[hybrid DFT (HSE06)] Cd2OS in Pmn21: calculated bandgap energy = 0.8 eV
[vdW-DF3-opt2] sodium calcium antimonide NaCaSb in P-62m: net spin moment = 0.0 μB/atom